At the G₀W₀@r2SCAN (with r2SCAN's spin-orbit coupling added) level, AgTaS3 [P-1] shows a theoretical least direct gap by G0W0 with spin-orbit coupling of 1.67 eV and a theoretical excess of the least direct gap over the band gap by G0W0 with spin-orbit coupling of 0.38 eV. According to r2SCAN, the (211) facet of ErFe4Si2 [Pnnm] has a surface energy of 2.04 J/m².